LAK on r2SCAN geometries run on low-density amorphous InGaZnO4 (4.75 g/cm³), O atom (bonded to 1 In and 2 Zn; 2.72 Å from the defect) at an O vacancy holding one H (charge +1; as H on metal; the missing O was bonded to 3 In; nearest metals In at 2.2 Å, In at 2.2 Å, In at 3.0 Å, Zn at 3.2 Å and In at 3.7 Å) (remark: such values missed their lab check; a learned potential made the glass) finished: ¹⁷O QCC (C_Q) = 5.82 MHz
DFT-r2SCAN run on a-In–Ga–Zn–O with cation ratio In:Ga:Zn = 3:2:1, O atom (bonded to 3 In and 1 Zn; 3.94 Å from the defect) at an O vacancy holding one H (charge +1; as H on metal; the missing O was bonded to 2 In and 2 Ga; nearest metals Ga at 2.1 Å, In at 2.2 Å, In at 2.2 Å, Ga at 2.4 Å and In at 3.5 Å) (remark: such values missed their lab check; a learned potential made the glass) finished: ¹⁷O QCC (C_Q) = 1.24 MHz, EFG asymmetry parameter η = 0.85
DFT-r2SCAN run on am-Ga2O3, O atom (bonded to 3 Ga at 1.85 to 1.92 Å) (the lower in coupling of 2 such), defect-free, melt-quenched sample 2 (remark: such values missed their lab check; a learned potential made the glass) finished: ¹⁷O QCC (C_Q) = 5.62 MHz, EFG asymmetry parameter η = 0.39
DFT-r2SCAN run on a-In–Ga–Zn–O with cation ratio In:Ga:Zn = 2:1:1, O atom (bonded to 3 In and 1 Zn at 1.92 to 2.56 Å), defect-free, melt-quenched sample 2 (remark: such values missed their lab check; a learned potential made the glass) finished: ¹⁷O QCC (C_Q) = 3.77 MHz, EFG asymmetry parameter η = 0.20
LAK on r2SCAN geometries run on a-In–Ga–Zn–O with cation ratio In:Ga:Zn = 4:2:3, O atom (bonded to 2 In and 2 Zn; 2.52 Å from the defect) at interstitial H (charge +1; as a hydroxyl; nearest metals Zn at 2.3 Å, Zn at 2.4 Å, Zn at 2.4 Å, In at 2.5 Å and Ga at 3.0 Å) (remark: such values missed their lab check; a learned potential made the glass) finished: ¹⁷O QCC (C_Q) = 2.80 MHz
r2SCAN with semicore states run on am-In2O3, O atom (bonded to 3 In at 2.05 to 2.11 Å), defect-free, melt-quenched sample 3 (remark: such values missed their lab check; a learned potential made the glass) finished: ¹⁷O QCC (C_Q) = 5.04 MHz
DFT-r2SCAN run on amorphous In-Ga oxide (In:Ga = 1:5), O atom (bonded to 2 In and 2 Ga at 1.95 to 2.27 Å), defect-free, quenched sample 1 (remark: such values missed their lab check; a learned potential made the glass) finished: ¹⁷O QCC (C_Q) = 3.26 MHz, EFG asymmetry parameter η = 0.41
DFT-r2SCAN run on a-In–Ga–Zn–O with cation ratio In:Ga:Zn = 1:1:4, O atom (bonded to 1 Ga and 2 Zn; 2.96 Å from the defect) at an O vacancy (charge +2; the missing O was bonded to 1 In and 3 Zn; nearest metals Zn at 2.4 Å, Zn at 2.4 Å, Zn at 2.4 Å, In at 2.6 Å and Zn at 3.1 Å) (remark: such values missed their lab check; a learned potential made the glass; includes a lasting rearrangement of the glass) finished: ¹⁷O QCC (C_Q) = 3.50 MHz, EFG asymmetry parameter η = 0.49
LAK on r2SCAN geometries run on amorphous In-Ga-Zn oxide (In:Ga:Zn = 1:2:1), O atom (bonded to 3 Ga; 3.38 Å from the defect) at interstitial H (charge +1; as a hydroxyl; nearest metals In at 2.5 Å, Ga at 2.5 Å, In at 2.6 Å, Ga at 3.0 Å and Ga at 3.0 Å) (remark: such values missed their lab check; a learned potential made the glass; includes a lasting rearrangement of the glass) finished: ¹⁷O QCC (C_Q) = 4.98 MHz
DFT-r2SCAN run on a-In–Ga–Zn–O with cation ratio In:Ga:Zn = 3:1:2, O atom (bonded to 2 In, 1 Ga and 1 Zn at 1.82 to 2.62 Å), defect-free, melt-quenched sample 6 (remark: such values missed their lab check; a learned potential made the glass) finished: ¹⁷O QCC (C_Q) = 4.31 MHz, EFG asymmetry parameter η = 0.70
HSE06 on r2SCAN geometries run on amorphous In-Ga oxide (In:Ga = 2:1), O atom (bonded to 2 In and 2 Ga; 2.44 Å from the defect) at interstitial H (charge +1; as a hydroxyl; nearest metals Ga at 2.4 Å, In at 2.4 Å, Ga at 2.6 Å, Ga at 2.6 Å and In at 2.8 Å) (remark: such values missed their lab check; a learned potential made the glass; includes a lasting rearrangement of the glass; the sign means little, as η is near 1) finished: ¹⁷O QCC (C_Q) = 1.73 MHz
LAK on r2SCAN geometries run on a-GaZnO (Ga:Zn = 1:1), O atom (bonded to 3 Ga at 1.81 to 1.93 Å), defect-free, melt-quenched sample 1 (remark: such values missed their lab check; a learned potential made the glass) finished: ¹⁷O QCC (C_Q) = 4.87 MHz
HSE06 on r2SCAN geometries run on amorphous In-Ga-Zn oxide (In:Ga:Zn = 3:1:1), O atom (bonded to 4 In at 2.16 to 2.37 Å), defect-free, quenched sample 4 (remark: such values missed their lab check; a learned potential made the glass) finished: ¹⁷O QCC (C_Q) = 2.58 MHz
DFT-r2SCAN run on a-In–Ga–Zn–O with cation ratio In:Ga:Zn = 1:4:1, O atom (bonded to 3 Ga; 2.85 Å from the defect) at an O vacancy (charge +2; the missing O was bonded to 3 Ga; nearest metals Ga at 2.0 Å, Ga at 2.1 Å, Ga at 2.2 Å, Ga at 2.9 Å and Ga at 3.5 Å) (remark: such values missed their lab check; a learned potential made the glass; includes a lasting rearrangement of the glass) finished: ¹⁷O QCC (C_Q) = 5.32 MHz, EFG asymmetry parameter η = 0.59
DFT-r2SCAN run on a-InGaO (In:Ga = 3:1), O atom (bonded to 3 In at 2.05 to 2.13 Å), defect-free, melt-quenched sample 4 (remark: such values missed their lab check; a learned potential made the glass) finished: ¹⁷O QCC (C_Q) = 5.66 MHz, EFG asymmetry parameter η = 0.28
DFT-r2SCAN run on amorphous In-Ga-Zn oxide (In:Ga:Zn = 1:3:6), O atom (bonded to 1 In, 1 Ga and 2 Zn; 2.63 Å from the defect) at an O vacancy (charge +2; the missing O was bonded to 1 In, 2 Ga and 1 Zn; nearest metals Zn at 2.3 Å, In at 2.6 Å, Ga at 2.8 Å, Ga at 2.9 Å and Ga at 3.1 Å) (remark: such values missed their lab check; a learned potential made the glass) finished: ¹⁷O QCC (C_Q) = -3.55 MHz, EFG asymmetry parameter η = 0.27